* gaseous MnCpF⁺, quintet, cation of: (cyclopentadienyl)fluoromanganese: ωB97X-D3(BJ) shortest centre–ligand Mn–C bond distance 2.209 Å, largest Mn–C separation between centre and ligand 2.311 Å, d(Mn–F) 1.750 Å, Cg–Mn–F angle (Cg = Cp ring centroid) 147 deg
* gaseous Mn(MeCp)(CO)3⁻, doublet, anion of: tricarbonyl(methylcyclopentadienyl)manganese: ωB97X-D3(BJ) (remark: a structure keeps a stray imaginary mode; the ion is at best metastable) shortest centre–ligand Mn–C bond distance 1.776 Å, largest Mn–C separation between centre and ligand 2.644 Å, smallest carbon–manganese–carbon angle 90 deg, widest angle at manganese between two Mn–C bonds 98 deg, smallest C-Mn-MeCp angle 115 degrees, largest C-Mn-MeCp angle 127 degrees
* gaseous MnCp(vtms)(CO)2, vtms: vinyltrimethylsilane: PBE0-D3(BJ) shortest center-to-ligand Mn-C distance 1.763 Å, longest manganese-carbon distance from centre to ligand 2.158 Å, IAO charge on the central Mn 0.65 e, Bader charge of the central Mn atom 0.95 e
* gaseous Mn(MeCp)⁻, sextet, anion of: (methylcyclopentadienyl)manganese: ωB97X-D3(BJ) shortest centre–ligand Mn–C bond distance 2.750 Å, largest Mn–C separation between centre and ligand 2.770 Å